compound	space group	system	expt.	functional	remark	result
lithium actinium iron hydride LiAcFeH6	P3m1, trigonal	uniaxial strain ε = -0.5% along [0001]	-	PBEsol	doubtful	reciprocal of the direction-averaged inverse hole effective mass 6.123 m0
Cs2AuBi	Cmcm	+3% biaxial strain in the (100) plane, other dimensions held	-	r²SCAN	doubtful	reciprocal of the direction-averaged inverse hole effective mass 1.339 m0
Na2CdSiSe4	I-42m, tetragonal	-	-	MS0	-	reciprocal of the direction-averaged inverse hole effective mass 1.196 m0
sodium lithium zinc telluride NaLiZnTe2	P3m1, trigonal	-	-	mTASK	-	reciprocal of the direction-averaged inverse hole effective mass 0.567 m0
15R-zinc(II) sulfide	R3m, rhombohedral	+1.5% (0001) biaxial strain	unstrained ZnS (phase not stated): hole mass = 0.57 m_e (average weighted mass)	r²SCAN	-	reciprocal of the direction-averaged inverse hole effective mass 0.446 m0; strain-induced change in total energy 4.261 meV per atom; ⟨σ∥⟩ (tension positive) 2.367 GPa
Ca2Ag2STeF2	P4mm, tetragonal	-	-	r2SCAN+rVV10	-	reciprocal of the direction-averaged inverse hole effective mass 0.659 m0; shear modulus (VRH average) 31.68 GPa; aggregate Young's modulus Y (VRH) 82.36 GPa; C11 124.0 GPa; C12 42.74 GPa
Ac2HfN2S2	I4/mmm, tetragonal	uniaxial strain ε = +1.5% along [001]	-	MN15-L	doubtful	reciprocal of the direction-averaged inverse hole effective mass 0.381 m0
TlHBr2	I4/mcm, tetragonal	+1.5% shear, axes [110] and [001]	-	LDA	-	reciprocal of the direction-averaged inverse hole effective mass 0.629 m0
CS14	R-3m	at 0.5 GPa	-	LDA	-	reciprocal of the direction-averaged inverse hole effective mass 2.757 m0
Na3Ba3Sb2Bi	P-62m	-	-	rVV10+U+SOC	-	reciprocal of the direction-averaged inverse hole effective mass 0.176 m0
Sb3AsS6	P2_1/m, monoclinic	-	-	rev-vdW-DF2	doubtful: the gap is so narrow that the bands may be inverted	reciprocal of the direction-averaged inverse hole effective mass 0.569 m0
Sn2Cd3S3Se2	R3m, rhombohedral	-	-	PBEsol	-	reciprocal of the direction-averaged inverse hole effective mass 1.100 m0
Cd5MgS3Se3	P3m1, trigonal	-	-	r2SCAN+D3(BJ)	-	reciprocal of the direction-averaged inverse hole effective mass 0.390 m0
MgGaAlSe3Te	P1, triclinic	-	-	PBEsol	-	reciprocal of the direction-averaged inverse hole effective mass 0.398 m0; shear modulus (VRH average) 17.46 GPa; aggregate Young's modulus Y (VRH) 44.62 GPa; Poisson's ratio (Hill) 0.278; longitudinal wave velocity of the polycrystalline aggregate 3.628 km s⁻¹
Cs2Cu2Cd2Se3S	Cm, monoclinic	uniaxial strain ε = +2.25% along [100]	-	HSE06	doubtful	reciprocal of the direction-averaged inverse hole effective mass 1.128 m0
LaCsSeTe	R3m	-	-	PBEsol	-	reciprocal of the direction-averaged inverse hole effective mass 0.548 m0